Simulation summary

C substituting for Si close to the interface between Al<sub>2</sub>O<sub>3</sub> and 4H-SiC(0001), interface 1 between Al<sub>2</sub>O<sub>3</sub> and the Si face, (0001), of 4H-SiC, site 1.0 Å into the 4H-SiC, bonded to 3 C and 1 O by HISS (remark: one site in one model; shallow levels aren't counted; includes a wider rearrangement of the stack) => equilibrium charge state for E<sub>F</sub> = E<sub>VBM</sub> of 4H-SiC 2 e, most stable charge state when E<sub>F</sub> lies at the CBM of 4H-SiC -2 e
HiPr-amd adsorbed on Al-terminated NiAl(100), HiPr-amd: N,N'-diisopropylacetamidine by optB88-vdW//rev-vdW-DF2 (remark: the same calculation in rev-vdW-DF2 missed its lab check on binding energies) => ΔG of adsorption at 200 °C and a pressure of 10 Pa, harmonic adsorbate model -1.25 eV, ΔG of adsorption at 300 °C and a pressure of 10 Pa, harmonic adsorbate model -0.91 eV, ΔG of adsorption at 400 °C and a pressure of 10 Pa, harmonic adsorbate model -0.57 eV
otherwise bare GaSb(110), reaction In(CH3)2* → InCH3* + CH3* (decomposition of an adsorbed fragment; the group's CH3 moves to a surface Ga atom that is three or more bonds from its site, and its In atom bonds to a surface Ga atom that is bonded to its site) at two bonded surface atoms (Ga-CH3 and Sb-In(CH3)2), A = 1.58 nm² per surface cell by r2SCAN+rVV10 (remark: not checked against measurements; the surface rearranged as it relaxed) => reaction energy ΔE 0.21 eV, reaction energy to the product, at the best site found -0.20 eV
bare Rh(111) following sulfur adsorption, 5.4 × 10¹⁴ cm⁻² S added, reaction H2S(g) → S(surface) + H2(g), surface area of 0.75 nm² per cell by RPBE//r2SCAN+rVV10 (remark: r2SCAN+rVV10 missed its lab check; r2SCAN+rVV10's magnetism here may be an artefact) => mean reaction energy between zero coverage and this coverage -1.69 eV
diamond(111) with each outermost C atom bearing one H, ordered monolayer of the alkyne C14H26 (C-H* + R-C≡CH → C-CH=CHR*, R = dodecyl), 1-molecule cell, 4.56 molecules/nm² by rev-vdW-DF2 (remark: not checked against measurements) => per-molecule reaction energy ΔE<sub>r</sub> (from the uncoated surface and gaseous reactant, ΔE<sub>r</sub> < 0 favorable) -2.20 eV, areal reaction energy ΔE/A (uncoated surface and gas as reference, ΔE < 0 favorable) -10.0 eV/nm²
amorphous SiO<sub>2</sub> surface carrying 4.1 × 10¹⁴ OH/cm², band of the O-H stretch of hydrogen-bonded OH bonded to Si (the 3rd highest in wavenumber of 3 such; one mode per cell) at the reacting site after the step O-H* + SiMe3(OMe) → O-SiMe2(OMe)* + CH4, in-plane cell area of 1.5 nm² by PBEsol (remark: one small patch, and a learned potential made the glass; the product may have lower forms) => mean internuclear distance r of the bonds taking part in the stretch 1.017 Å
amorphous Ga-Zn mixed oxide with a molar Ga-to-Zn ratio of 2:1, Ga atom (bonded to 5 O; to 4 O without the defect; 3.29 Å from the defect) at an O vacancy (charge +2; the missing O was bonded to 2 Ga and 1 Zn; nearest metals Ga at 1.9 Å, Ga at 2.0 Å, Zn at 2.0 Å, Zn at 3.2 Å and Ga at 3.3 Å) by LAK on r2SCAN geometries (remark: such values missed their lab check; a learned potential made the glass; includes a lasting rearrangement of the glass) => ⁷¹Ga QCC (C_Q) -10.8 MHz
SrF<sub>2</sub> (111), reaction Sr(CF3COO)2* → Sr vacancy + Sr(CF3COO)2(g) at a top Sr atom (originally bonded to 7 F), surface area of 1.29 nm² per cell by rev-vdW-DF2//r2SCAN+rVV10 (remark: not checked against measurements) => energy change on desorption of the etch product 5.40 eV
monolayer 1T-SnS<sub>2</sub> (free-standing) containing NO_S by rev-vdW-DF2 (remark: not checked against measurements) => formation energy when neutral (from N2 gas, O2 gas and α-S) 0.46 eV
Hf-doped Σ7 (21-30)[0001] symmetric tilt grain boundary of hcp Ru, solute coverage of one atom per 0.61 nm² by PBEsol (remark: the same calculation in r2SCAN missed its lab check) => lowest segregation energy, referenced to a substitutional site in bulk Ru (negative values favour segregation) -2.04 eV
alpha-aluminum(III) oxide [R-3c, No. 167], Ca-F pair (Ca<sub>Al</sub>–F<sub>O</sub>), charge +1, spin 1/2, about C1 symmetry, nucleus: F with 2 Al at 1.83 to 1.99 Å and 1 Ca at 2.10 Å, part of the defect, 5.73 Å from the atom with the most spin by HSE06 (remark: in a test radical the isotropic part was over 25% off the all-electron value) => smallest-magnitude principal value of the ¹⁹F hyperfine tensor 0.95 MHz, middle-magnitude ¹⁹F HFC tensor principal component -1.46 MHz, largest-magnitude ¹⁹F HFC tensor principal component -1.93 MHz, core contribution to the ¹⁹F Fermi-contact hyperfine coupling 0.04 MHz
gas-phase reaction Ir(cod)Cp + CH<sub>3</sub>OH → Ir(CH<sub>3</sub>O)(cod) + CpH, cod: 1,5-cyclooctadiene by ωB97X-D3(BJ) => interatomic distance R(Ir-O) of the newly created bond in the first product 1.93 Å, Mayer bond order (MBO) of the newly formed Ir–O bond in the first product 0.77, Hirshfeld atomic charge of iridium in product 1 0.30 e, H-C distance (new bond, second product) 1.11 Å, BO_Mayer(H–C) of the new bond in product 2 0.92
alpha-gallium sesquioxide [R-3c, No. 167], Sc on the Ga site by DD-RSH-CAM => shortest Sc–O separation, defect charge 0 2.01 Å, Sc off-site displacement, q = 0 0.03 Å
Ge interstitial near the interface between HfO<sub>2</sub>/SiO<sub>2</sub> and Si<sub>0.75</sub>Ge<sub>0.25</sub>(001) strained to Si, 7.0 Å into the Si0.75Ge0.25 from interface 4, the lower (001) face of Si0.75Ge0.25 against SiO2, bonded to 2 Ge + 4 Si at charge +2, bonded to 3 Si at charge -2 by r²SCAN (remark: one site in one model; shallow levels aren't counted) => lowest-energy charge state with the Fermi level at the Si<sub>0.75</sub>Ge<sub>0.25</sub> valence band edge 2 e, equilibrium charge state with E<sub>F</sub> at the conduction band edge of Si<sub>0.75</sub>Ge<sub>0.25</sub> 0.00 e
amorphous multicomponent oxide with In, Ga and Zn cations in a mole ratio of 2:1:2, 91 O atoms, sample 7, generated by quenching, no defect introduced by r²SCAN (remark: such values missed their lab check; a learned potential made the glass) => ¹⁷O C_Q magnitude averaged over all sites 3.23 MHz, mean absolute ¹⁷O quadrupolar coupling constant C_Q over the 31 sites coordinated by 3 metal atoms 4.49 MHz, mean absolute ¹⁷O quadrupolar coupling constant C_Q over the 60 sites coordinated by 4 metal atoms 2.58 MHz
Si–O bond cleavage in Si(OH)<sub>3</sub>-OZr(OH)<sub>3</sub> (zirconium silicate cluster model) by H<sub>3</sub>PO<sub>4</sub> in aqueous solution, 3 extra explicit H2O, [etchant] = 1 M, associative pathway by PBE0-D3(BJ)/SMD//B3LYP-D4 (remark: this method missed its lab check; includes the metal's uptake of water; the metal may hold too few waters; forms with a further bridge, which can be much lower, were left out) => ΔG(separated reactants → product complex) at 25 °C -26.7 kJ/mol
the gas-phase protolysis PtH(CH3)(CO)2 + H2 → PtH2(CO)2 + CH4 by PW6B95-D3(BJ)//ωB97X-D3(BJ) (remark: the same calculation in ωB97M-V missed its lab check on transition metals' reaction enthalpies) => heat of reaction ΔH at 298 K -66.6 kJ/mol
bare TiO<sub>2</sub> anatase (101) surface, C atom (bonded to 3 H and Si; one of 3 alike) of intact adsorbed SiMe3Cl, adsorbed at a surface density of 0.86 × 10¹⁴ per cm² by PBEsol ΔSCF on r2SCAN+rVV10 geometries (remark: not checked against measurements; at best metastable, as a reacted form is lower) => core-level shift (CLS) of C 1s relative to the C atom with 3 H and one Si as nearest neighbors in the free Me3SiCl molecule -0.12 eV
hydroxylated monoclinic ZrO2(-111), with 4.5 bridging OH per nm², surface O atom (bonded to Zr, and to Hf of the adsorbate; accepting an H bond from O; 0.4 Å above the adsorbate-free surface's top heavy atom) beside the adsorbed product of the step O-Hf(NMe2)3* + H2O → O-Hf(NMe2)2(OH)* + HNMe2 (earlier: Hf(NMe2)4 binds at O-H and loses NMe2 as HNMe2), coverage 0.75 per nm² by r2SCAN+rVV10 (remark: the product may have lower forms) => r(O-Zr) 2.09 Å, oxygen–hafnium bond distance to the adsorbate 1.89 Å, d(H···A) of the H-bond accepted from O 2.07 Å
Nb [Im-3m], dissolved Be by PBEsol on r2SCAN geometries (remark: the same calculation in r2SCAN missed its lab check) => equilibrium interstitial diffusion activation energy Q, measured from its lowest-energy site 1.84 eV
H<sub>3</sub>O⁺-mediated hydrolytic cleavage of the Si–Si bond in the silicon model cluster SiF<sub>3</sub>-SiH<sub>3</sub> in aqueous acid, 3 extra explicit H2O, [etchant] = 1 M, associative pathway by ωB97M-V/SMD//B3LYP-D4 (remark: this method missed its lab check; probably too high, as the hydronium must stay beside the bond) => ΔE‡_elec(gas) contribution to ΔG‡ (25 °C) 273.7 kJ/mol, implicit-solvent correction to the activation free energy at 25 °C -173.0 kJ/mol, ZPE contribution to ΔG‡ at 25 °C 9.6 kJ/mol, thermal enthalpy part of the Gibbs energy barrier at 25 °C -6.2 kJ/mol, entropic contribution (−TΔS‡) to the Gibbs free energy of activation at 25 °C 65.7 kJ/mol
cleavage of the Si–N bond in the silicon nitride model cluster Si(NH<sub>2</sub>)<sub>2</sub>(OH)-N(SiH<sub>3</sub>)<sub>2</sub> by aqueous OH⁻ in the presence of N(CH<sub>3</sub>)<sub>4</sub>⁺, explicit solvation by 3 extra waters, 1 molar etchant in preassociated form, associative channel by PBE0-D3(BJ)/SMD//B3LYP-D4 (remark: this method missed its lab check) => G(reactant complex) − G(separated reactants) at 25 °C -13.7 kJ/mol, ΔG at 25 °C from the separated reactants to the first transition state (Si–O bond formation with hydrogen transfer) 50.7 kJ/mol, relative Gibbs energy of the intermediate adduct (25 °C, separated reactants taken as zero) 19.5 kJ/mol, free energy of the second transition state (Si–N bond breaking and hydrogen transfer) with respect to the isolated reactants at 25 °C 51.9 kJ/mol, ΔG(separated reactants → product complex) at 25 °C -28.9 kJ/mol
V_O+N near the a-Al<sub>2</sub>O<sub>3</sub>/ZnO(11-20) interface, ZnO side of interface 1, d = 0.5 Å by HISS (remark: one site in one model; not checked against measurements) => detachment energy of nitrogen as a free atom, with the charge state staying at +2 1.87 eV, detachment energy of nitrogen as a free atom, with the charge state staying at +1 3.41 eV, detachment energy of nitrogen as a free atom, with the charge state staying at 0 4.53 eV, binding energy relative to an isolated N atom with the Fermi level at midgap of ZnO (positive = bound) 2.60 eV, E<sub>b</sub> vs. free N atom (E<sub>F</sub> = E<sub>c</sub> of ZnO, > 0 if bound) 6.36 eV
fully OH-covered Si-face 4H-SiC(0001) surface (one OH on each surface Si), band of the rock of CH3 bonded to Si (mixed with the antisymmetric Si-C stretch of CH3 bonded to Si; Si-C stretch of CH3 bonded to Si; the 3rd highest in wavenumber of 3 such; 2 modes per cell) at the reacting site after the step O-H* + SiMe3(NMe2) → O-SiMe3* + HNMe2, in-plane cell area of 1.0 nm² by rev-vdW-DF2 (remark: an idealized termination; the product may have lower forms) => intensity-weighted mean harmonic frequency 655 1/cm